{"formula": "MoWSe2S2", "sg": "P-6m2", "case": "neutral tungsten antisite on the selenium site, 24-site supercell, all Δμ = 0 relative to the elemental phases", "xc": "DFT (PBE)", "remark": "doubtful: it includes the strain energy of another functional's geometry", "formation energy [eV]": 5.6}
{"formula": "Pd", "sg": "Fm-3m", "case": "neutral vacancy, 27-site supercell, all Δμ = 0 relative to the elemental phases", "xc": "MEAM (force field)", "formation energy [eV]": 1.5, "measured": "Pd (fcc, Fm-3m): vacancy formation energy = 1.85 eV"}